{"compound": "Fr2ZrTe3O12", "space_group": "R-3m, No. 166", "method": "HSE06", "computed energy gap [eV]": 3.45}
{"compound": "NiCo(PO4)2", "space_group": "P21/m, No. 11", "method": "r2SCAN+U", "O 2p PDOS per atom integrated over occupied states": 5.0, "occupied O 2p band centre relative to the VBM [eV]": -3.06}